At the SCAN+rVV10 level, In2AlN2P (space group Pm, No. 6) shows an electronic density of states near the Fermi level (within about 0.4 eV) of 0.049 states/eV per atom.
At the PBEsol level, a neutral vacancy on the oxygen sublattice (V_O) (site 1 of 3) in Sr2MnSi2O7 (space group P-42_1m, No. 113) (48-atom cell) shows a cell spin magnetic moment of 20 μ_B and a largest on-site spin moment of 4.070 μ_B.